Q: What does PBE+D3(BJ) give for orthorhombic ordered Ta$_{0.75}$Nb$_{0.25}$S$_{2}$ (Pmm2)?
A: The lattice constant a is 3.297 Å, the lattice constant b is 11.64 Å and the lattice constant c is 5.720 Å.

Q: What does DFT (PBE) give for Br substituting for Se (site 4 of 4) in Mg5ZnSe6 (Cmmm) (16.7% Br)?
A: The lattice constant a is 5.483 Å, the lattice constant b is 16.90 Å, the lattice constant c is 5.545 Å, the mean distance from the doped site to its 6 nearest neighbours is 2.845 Å and the change in volume per atom is 3.853 %.

Task: estimate the DFT (PBE) result for tetragonal Ni$_{2}$AlO$_{4}$ (I4$_{1}$/amd) (remark: not the ground state).
Answer: lattice constant a 5.711 Å and lattice constant c 8.364 Å

Task: estimate the r2SCAN meta-GGA result for a W$_{\mathrm{Nb}}$ center in tetragonal MgTaNbO$_{6}$ (P-42$_{1}$m) (1 in 4).
Answer: lattice constant a 4.728 Å, lattice constant c 9.168 Å, mean distance from the doped site to its 6 nearest neighbours 1.944 Å and change in volume per atom -0.163 %